Simulation summary

short-circuited Ti(0001)/wurtzite Zn₀.₆₇Mg₀.₃₃O(0001)/Ti(0001) capacitor, 8 cation planes thick, ordered alloy with zigzag chains of the rarer cation, hcp Ti strained to fit the film, single domain, at the interface that the polarization points toward
functional: r2SCAN+rVV10
remark: not checked against measurements; an electrode reconstructed; an interface reacted
2D density of O(film)···Ti(electrode) close contacts: 51.4 per nm²
minimum O(film)–Ti(electrode) interatomic distance d_min: 1.98 angstrom
mean contact distance between the film's oxygen and the electrode's titanium atoms: 2.03 angstrom
2D density of Zn(film)···Ti(electrode) close contacts: 14.7 per nm²
minimum Zn(film)–Ti(electrode) interatomic distance d_min: 2.59 angstrom
mean contact distance between the film's zinc and the electrode's titanium atoms: 2.64 angstrom

zero-bias junction of FE Hf₀.₅Zr₀.₅O₂(001) (Pca2_1) with Ti-terminated TiN(111) on both sides, 8 cation planes thick, ordered alloy, rock-salt TiN strained to fit the film, single domain, polarization counted from cubic fluorite, with Ge in place of all the outermost cations at its top interface, polarized away from the top interface, at the interface that the polarization points away from
functional: r2SCAN+rVV10
remark: not checked against measurements; an interface reacted; the film became distorted at an interface; the film reconstructed here
2D density of O(film)···Ti(electrode) close contacts: 22.7 per nm²
minimum O(film)–Ti(electrode) interatomic distance d_min: 1.91 angstrom
mean contact distance between the film's oxygen and the electrode's titanium atoms: 2.02 angstrom
2D density of Ge(film)···Ti(electrode) close contacts: 17.7 per nm²
minimum Ge(film)–Ti(electrode) interatomic distance d_min: 2.73 angstrom
mean contact distance between the film's germanium and the electrode's titanium atoms: 2.99 angstrom